Relaxed structures from a DFT study of Mn substituting for Sc at the Σ11 (113)[1-10] symmetric tilt grain boundary in L12 Al3Sc

They can include metastable forms and reference structures, such as a clean host or a free molecule. Learned potentials proposed many of the starting structures, and made any amorphous part.

A bicrystal and its third vector (Al132MnSc43, net moment 3.4 μB), relaxed in r2SCAN:
176
Lattice="11.5587 0 -0.0003 -2.8897 9.5839 0.0062 -0.0008 0.0177 27.6388" pbc="T T T"
Al 10.113 4.71 0
Sc 1.445 4.839 0.001
Sc 7.223 4.838 0
Al -0.01 2.577 1.354
Al 2.898 2.577 1.354
Al 5.769 2.577 1.355
Al 8.677 2.576 1.354
Al 1.444 7.408 1.386
Al 7.223 7.408 1.386
Sc -1.445 7.4 1.472
Sc 4.334 7.399 1.47
Sc 4.333 0.416 2.614
Sc 10.113 0.416 2.616
Al 1.444 0.469 2.559
Al 7.223 0.469 2.56
Al 0.009 5.194 2.554
Al 2.879 5.195 2.555
Al 5.788 5.194 2.554
Al 8.659 5.194 2.554
Sc 1.443 3.052 3.837
Al 4.334 3.052 3.809
Sc 7.224 3.051 3.837
Al 10.113 3.052 3.811
Al 0 7.847 3.853
Al 2.889 7.848 3.852
Al 5.779 7.847 3.852
Al 8.669 7.848 3.851
Sc -1.446 5.662 5.04
Sc 4.334 5.663 5.043
Al 0.001 0.877 5.07
Al 2.886 0.876 5.069
Al 5.781 0.876 5.069
Al 8.667 0.877 5.07
Al 1.443 5.667 5.053
Al 7.225 5.668 5.05
Al -0.002 3.493 6.31
Al 2.887 3.493 6.305
Al 5.779 3.492 6.304
Al 8.67 3.494 6.31
Al -1.445 8.274 6.313
Sc 1.444 8.283 6.311
Al 4.333 8.277 6.311
Sc 7.224 8.282 6.306
Sc 1.448 1.307 7.539
Al 4.333 1.316 7.537
Sc 7.22 1.311 7.539
Al 10.114 1.316 7.538
Al -0.001 6.092 7.537
Al 2.889 6.093 7.534
Al 5.779 6.094 7.535
Al 8.67 6.094 7.537
Al 1.452 3.917 8.796
Sc 4.334 3.934 8.783
Al 7.216 3.918 8.799
Sc 10.113 3.923 8.818
Al 0.003 8.714 8.773
Al 2.884 8.715 8.773
Al 5.782 8.715 8.767
Al 8.666 8.714 8.766
Al 0.017 1.749 9.999
Al 2.902 1.742 10.007
Al 5.764 1.742 10.007
Al 8.651 1.749 9.998
Al -1.445 6.535 10.028
Sc 1.452 6.534 10
Al 4.332 6.521 10.037
Sc 7.215 6.535 10.001
Sc -1.457 9.166 11.207
Sc 4.346 9.162 11.206
Al 2.922 4.342 11.321
Al 5.743 4.345 11.323
Al 0.04 4.382 11.284
Al 8.629 4.386 11.286
Al 7.221 9.136 11.271
Al 1.448 9.154 11.284
Mn 4.334 2.108 12.194
Sc 10.112 2.203 12.371
Al 1.567 2.181 12.492
Al 7.1 2.184 12.491
Al 0.004 7.029 12.467
Al 2.9 7.02 12.467
Al 5.761 7.009 12.471
Al 8.671 7.018 12.467
Al 0.044 0.049 13.814
Al 2.879 0.034 13.776
Al 5.789 0.038 13.774
Al 8.62 0.052 13.815
Sc 1.429 4.792 13.826
Sc 7.238 4.795 13.831
Al -1.445 4.892 13.818
Al 4.333 4.901 13.788
Sc 4.333 2.24 15.123
Al 1.42 2.225 15.217
Al 7.247 2.221 15.214
Al -0.02 7.036 15.167
Al 2.901 7.047 15.161
Al 8.684 7.045 15.169
Al 5.767 7.056 15.162
Sc 10.113 2.211 15.294
Al 2.89 4.422 16.335
Al 5.776 4.42 16.335
Al 1.444 9.177 16.317
Al 0.004 4.428 16.367
Al 8.664 4.426 16.368
Al 7.223 9.147 16.375
Sc -1.442 9.207 16.417
Sc 4.33 9.211 16.418
Al 2.905 1.783 17.616
Al 5.762 1.783 17.616
Al -1.445 6.574 17.622
Sc 1.447 6.578 17.628
Al 4.331 6.571 17.607
Sc 7.22 6.564 17.636
Al 0.003 1.773 17.661
Al 8.664 1.774 17.661
Al 1.446 3.956 18.841
Sc 4.333 3.965 18.836
Al 7.22 3.953 18.847
Sc 10.112 3.957 18.846
Al 5.779 8.747 18.868
Al 8.667 8.746 18.869
Al 0.003 8.755 18.858
Al 2.883 8.756 18.858
Sc 1.449 1.346 20.097
Sc 7.218 1.345 20.098
Al 10.112 1.348 20.116
Al 4.333 1.354 20.096
Al 0.001 6.131 20.102
Al 2.887 6.131 20.098
Al 5.778 6.128 20.102
Al 8.667 6.13 20.106
Al 0 3.531 21.333
Al 2.888 3.532 21.329
Al 5.778 3.53 21.331
Al 8.665 3.531 21.334
Al -1.445 8.311 21.324
Sc 1.444 8.321 21.327
Al 4.332 8.312 21.324
Sc 7.222 8.316 21.336
Al 0.002 0.912 22.57
Al 2.887 0.913 22.567
Al 5.78 0.913 22.567
Al 8.663 0.911 22.57
Sc -1.447 5.7 22.598
Al 1.443 5.706 22.587
Sc 4.333 5.701 22.593
Al 7.222 5.704 22.591
Sc 1.444 3.088 23.8
Al 4.333 3.09 23.827
Sc 7.222 3.087 23.802
Al 10.112 3.088 23.829
Al 0 7.884 23.785
Al 2.887 7.884 23.785
Al 5.777 7.884 23.787
Al 8.668 7.884 23.788
Sc 4.332 0.453 25.023
Sc 10.112 0.452 25.025
Al 1.443 0.505 25.078
Al 7.222 0.505 25.078
Al 0.009 5.23 25.085
Al 2.877 5.232 25.083
Al 5.787 5.23 25.085
Al 8.657 5.23 25.085
Sc -1.445 7.436 26.168
Sc 4.333 7.437 26.167
Al -0.01 2.612 26.284
Al 2.897 2.614 26.284
Al 5.767 2.614 26.284
Al 8.676 2.613 26.285
Al 1.444 7.444 26.252
Al 7.222 7.444 26.254
Al 4.333 4.727 27.638
Al 0.03 9.588 27.639
Al 2.857 9.587 27.639
Al 5.81 9.589 27.639
Al 8.637 9.588 27.639
